DFT results

DFT-PBE run on ordered MoSe₁.₅Te₀.₅ (space group No. 156), -2.4% biaxial strain in the (0001) plane finished: me* = 0.45 mₑ
DFT-r2SCAN run on Al₅InTe₃Se₃, free-standing 2D crystal, +2% biaxial strain in its plane finished: me* = 0.28 mₑ
optB88-vdW run on Ga₂Al₂PAs₃ (space group No. 115), +1% biaxial strain in the (001) plane, other dimensions held finished: me* = 0.09 mₑ
DFT-PBE run on BTO (space group No. 38) finished: me* = 0.84 mₑ [observed: BaTiO3 (P4mm): electron mass 6.5 m_e (n-type)]